Simulation summary

La5AgSn2 (space group I4/mmm) was studied in GGA-PBEsol, where its N(E) within ~0.4 eV of EF equals 1.067 states/eV per atom. Platinum at the palladium position (PtPd) (11-fold site) in ZrPd6Si4 (space group P-6m2) (on 1 of 36 sublattice sites) was studied in GGA-PBEsol, where its N(E) within ~0.4 eV of EF equals 0.395 states/eV per atom. Ca5Au2 (space group P-1) was studied in r²SCAN, where its N(E) within ~0.4 eV of EF equals 0.777 states/eV per atom. Within optB88-vdW, palladium at the copper position (PdCu) (13-fold site) in Ni2Cu7 (space group P-62m) (with 14.3% palladium) is found to have a N(E) within ~0.4 eV of EF of 0.746 states/eV per atom. NbMoS2Se2 (space group Imm2) was studied in GGA-PBEsol, where its N(E) within ~0.4 eV of EF equals 0.380 states/eV per atom. Within SG4, strontium at the barium position (SrBa) in Ba2Au4AgZn3 (space group C222) (on 1 of 6 sublattice sites) is found to have a N(E) within ~0.4 eV of EF of 0.410 states/eV per atom. Within HSE03, Al substituting for Cd in Ca5Cu2Cd (space group Fmmm) (1 in 4) is found to have a N(E) within ~0.4 eV of EF of 0.588 states/eV per atom. Within r²SCAN, a neutral antimony-on-calcium antisite (SbCa) in Ca2Pt3Sb (space group R-3m) (cell size N_atoms = 24) is found to have a N(E) within ~0.4 eV of EF of 0.374 states/eV per atom. Au4In2SnSb (space group Pmm2) was studied in r²SCAN, where its N(E) within ~0.4 eV of EF equals 0.363 states/eV per atom. Within SG4, a neutral gold-site vacancy (VAu) (site 1 of 7) in Au14CuIn (space group Amm2) (cell size N_atoms = 32) is found to have a N(E) within ~0.4 eV of EF of 0.298 states/eV per atom. ordered Si0.25Ge8.75C (space group R3m) was studied in LDA, where its N(E) within ~0.4 eV of EF equals 0.085 states/eV per atom. Lanthanum at the barium position (LaBa) in BaMg2AgGa (space group I4mm) (on 1 of 5 sublattice sites) was studied in HISS, where its N(E) within ~0.4 eV of EF equals 0.510 states/eV per atom. V2MoMn (space group Pmma) was studied in PBEsol+SOC, where its N(E) within ~0.4 eV of EF equals 0.643 states/eV per atom. A neutral aluminum-site vacancy (VAl) in HfTaAl4 (space group F-43m) (cell size N_atoms = 24) was studied in LDA, where its N(E) within ~0.4 eV of EF equals 0.343 states/eV per atom. Nb13Au3 (space group Pmmm) was studied in HSE, where its N(E) within ~0.4 eV of EF equals 0.829 states/eV per atom. Within r²SCAN, scandium at the hafnium position (ScHf) in HfPdSn (space group P63mc) (on 1 of 12 sublattice sites) is found to have a N(E) within ~0.4 eV of EF of 0.186 states/eV per atom.